Calculations on Sr2InSbO6 [P4/mmm] with MACE-MPA-0+D3(BJ) (machine-learned potential) yield a V/N of 13.9 Å3/atom.